First-principles data

When Ba2ZrTiO6 [Pmm2] (uniaxial strain ε = -0.75% along [001]) is calculated with hybrid DFT (HSE06), the calculated Eg^dir is 4.204 eV.
We ran DFT-PBEsol on half-Heusler TiNiSb and found that its C44 is 63.66 GPa, its Voigt-Reuss-Hill Poisson ratio ν_VRH is 0.304, its polycrystalline longitudinal elastic wave velocity vl is 5.525 km/s, its transverse acoustic velocity vT in polycrystalline form is 2.931 km/s and its Debye temperature derived from elastic moduli is 380.2 K.
We ran PBE0@PBE on Na4SSe [P4/mmm] and found that its calculated Eg^dir is 3.883 eV.
We ran DFT-PBE on SnGeSi2O8 [C2] and found that its a-axis lattice constant is 7.288 Å, its cell length b is 7.267 Å, its lattice parameter c is 7.357 Å, its D_calc is 3.201 g cm⁻³, its ⟨dNN⟩ is 1.674 Å and its lattice parameter β (conventional cell) is 90.03 degrees.
We ran SevenNet-l3i5 (machine-learned potential) on Gd2TiAlO6 [P4/mmm] and found that its lowest zone-centre optic mode frequency (negative when imaginary) is -224.0 cm^-1.
We ran DFT-PBE on Cu4SSe [Amm2] and found that its D_calc is 5.692 g cm⁻³, its ⟨dNN⟩ is 2.266 Å, its a-axis lattice constant is 7.246 Å, its cell length b is 4.034 Å, its lattice parameter c is 7.290 Å and its mean first-shell distance ⟨R⟩ for the Cu site is 2.429 Å.
When HfZr3S8 [Amm2] is calculated with DFT-PBEsol, the electron effective mass is 0.27 m_0.
When Ni3CuAl4 [P4/mmm] (uniaxial strain ε = +1.5% along [001]) is calculated with DFT-PBEsol, the density of states N(E) averaged over approximately EF ± 0.2 eV is 0.306 states/eV per atom, the energy difference ΔE with respect to the unstrained lattice is 1.266 meV/atom and the tension-positive uniaxial stress is 2.083 GPa.
When Sr2RhO2S2 [Imm2] is calculated with DFT-PBE, the net magnetization is 0.11 μ_B/atom.
We ran DFT-PBEsol on an isolated sheet of In6TeS5 (+0.75% uniaxial strain along the shortest lattice vector) (remark: doubtful) and found that its electron affinity is 4.48 eV.
When Te2GeO6 [P2_1/c] (uniaxial strain ε = +3% along [001]) is calculated with DFT-PBEsol, the energy difference ΔE with respect to the unstrained lattice is 1.208 meV/atom and the tension-positive uniaxial stress is 1.015 GPa.
When aluminium orthovanadate [I4_1/a] is calculated with DFT-PBEsol, the volume is 9.8 Å3/atom.